r2SCAN+D3(BJ)+SOC run on ScPt5Zn4(101) (space group P4/mmm, No. 123), 11.4 Å thick layer (remark: doubtful: it includes the strain energy of another functional's geometry) finished: surface energy = 2.24 J/m²
DFT (PBEsol) run on TiIr4Zn2Ga (space group P4/mmm, No. 123), substitutional Hf impurity at the Ti site, 1 in every 4 substituted (remark: doubtful: two programs disagree under PBEsol) finished: substitution energy = 0.04 eV
r2SCAN+rVV10 run on Ca2AlTaO6 (space group P21/c) (remark: doubtful) finished: hole mass (harmonic mean over directions) = 3.600 m_e
r2SCAN-L run on A15 Nb3Ge (space group Pm-3n, No. 223) finished: density of states within about 0.4 eV of the Fermi level = 1.126 states/eV per atom
r2SCAN meta-GGA run on Ba3Mg2Zn(110) (space group P4/mmm, No. 123), 11.6 Å thick layer finished: calculated band gap = 0.00 eV
HISS run on Ba2IrO4 (space group I4/mmm), Br substituting for O (next to 1 Ir), 1 in 20 finished: density of states within about 0.4 eV of the Fermi level = 0.130 states/eV per atom
HSEsol run on GdNiZn (space group P31m, No. 157), substitutional Al impurity at the Ni site (9-fold site), 1 in every 9 substituted finished: density of states within about 0.4 eV of the Fermi level = 0.528 states/eV per atom, spin polarisation near the Fermi level = 6.35 %, net spin moment of the cell = 66.52 μB, largest spin moment on one atom = 7.167 μB
HSE06 hybrid DFT run on TiTaMoRu (space group F-43m, No. 216), substitutional Sc impurity at the Ta site, 1 in every 8 substituted finished: substitution energy = 1.36 eV
r2SCAN meta-GGA run on CrSi(001) (space group P4/nmm, No. 129), 10.3 Å thick layer finished: work function = 3.87 eV; vs experiment: CrSi (P213): work function 3.47 eV (298 K)
PBEsol+DMFT run on ZrNbCo4 (space group F-43m, No. 216), neutral Co-site vacancy, 24-atom supercell finished: largest lasting moment of a d shell in the paramagnet = 0.341 μB, largest instantaneous moment of a d shell = 1.784 μB
PET-OMat-S (machine-learned potential) run on Zr6IrBi2 (space group P-62m, No. 189) finished: formation energy = -0.47 eV per atom
DFT (PBEsol) run on HfTiNb2Ge2(100) (space group I4mm, No. 107), 7.6 Å thick layer finished: work function = 4.12 eV
HISS run on Ba2SnBi2(001) (space group Immm, No. 71), 10.2 Å thick layer (remark: doubtful: it includes the strain energy of another functional's geometry) finished: surface energy = 0.69 J/m²
r2SCAN meta-GGA run on MgZrZnSn (space group P-1) finished: volume = 19.5 Å³ per atom
r2SCAN meta-GGA run on CoNi4Cu (space group P4/mmm, No. 123) finished: transverse speed of sound in a polycrystal = 3.105 km/s, elastic Debye temperature = 469.8 K
r2SCAN meta-GGA run on Na5InS4 (space group P2_1/m, No. 11), neutral Na-site vacancy (site 3 of 4), 40-atom supercell (remark: doubtful: the moment doesn't fit the electron count, so bands are partly filled on this k-mesh) finished: net spin moment of the cell = 0.747 μB, largest spin moment on one atom = 0.066 μB
r2SCAN meta-GGA run on BaSr2MgSi2O8 (space group P-3m1), In substituting for Si, 1 in 6 finished: lattice constant a = 5.568 Å, lattice constant c = 7.084 Å, mean distance from the doped site to its 4 nearest neighbours = 2.014 Å, change in volume per atom = 3.237 %
LAK run on CrClBr2 (space group C2/m, No. 12) finished: largest spin moment on one atom = 3.003 μB
r2SCAN meta-GGA run on VZn3Ga3 (space group R-3m, No. 166), neutral Zn on the vanadium site, 28-atom supercell finished: density of states within about 0.4 eV of the Fermi level = 0.290 states/eV per atom
DFT-LDA run on β-Ge3N4 (space group P63/m), Te substituting for Ge, 1 in 12 (remark: doubtful: it includes the strain energy of another functional's geometry) finished: substitution energy = 4.47 eV
MVS run on MgTl2SiTe2Se2 (space group C2, No. 5) finished: hole mass (harmonic mean over directions) = 0.504 m_e
r2SCAN meta-GGA run on ordered ScP0.5As0.5(11-20) (space group P6_3/mmc, No. 194), 5.6 Å thick layer finished: surface energy = 1.54 J/m²
DFT (PBEsol) run on InCl3, ultrathin sheet finished: ionization energy = 8.13 eV
r2SCAN+D3(BJ) run on AlSeI (space group C2/m), Te substituting for I, 1 in 12 finished: net spin moment of the cell = 1 μB, largest spin moment on one atom = 0.403 μB